Computed values

trigonal C$_{2}$PbTa (P3m1, No. 156) was studied in LDA (remark: doubtful: it includes the strain energy of another functional's geometry), where its formation energy equals 0.94 eV/atom.
rhombohedral AlAsSeZn (R3m, No. 160) was studied in PET-OMat-S (machine-learned potential), where its shear modulus (Hill average) equals 34.32 GPa, its Young's modulus (Hill average) equals 86.48 GPa, its elastic constant C11 equals 111.2 GPa, its elastic constant C12 equals 37.12 GPa, its elastic constant C13 equals 30.21 GPa and its elastic constant C33 equals 122.9 GPa.
Within MACE-MPA-0 (machine-learned potential), trigonal Ba$_{3}$HfO$_{9}$Sc$_{2}$ (P$\bar{3}$m1, No. 164) is found to have a volume of 14.9 Å³/atom.
tetragonal O$_{2}$V (I4$_{1}$/amd, No. 141) was studied in r²SCAN, where its magnetic moment equals 0.33 μB/atom.
Within GW (G₀W₀@HSE06), I2Br (C2) (-1% uniaxial strain along [100]) (remark: doubtful: the step to a band edge, which was taken from another method's bands, may not hold here) is found to have a calculated smallest direct gap of 3.179 eV.
Within PBEsol, orthorhombic CuInSe$_{2}$ (Cmmm, No. 65) (ordered, space group P2/m, 67% unlike pairs) is found to have a density of states within about 0.4 eV of the Fermi level of 0.378 states/eV per atom.
Within r²SCAN, orthorhombic Al$_{2}$PdPtSc$_{4}$ (Pmm2, No. 25) (using the Y$_{4}$PdPtAl$_{2}$ cell parameters) is found to have a mean distance to the nearest neighbour of 2.803 Å and a mean distance from the Sc site to its 7 nearest neighbours of 3.054 Å.
Within r²SCAN, Mo2Al3 (I4/mmm) is found to have a reflectance at 589 nm of 55.42 %, a refractive index at 589 nm of 3.415, an extinction coefficient at 589 nm of 3.339, a refractive index at 193 nm of 2.051 and an extinction coefficient at 193 nm of 2.945.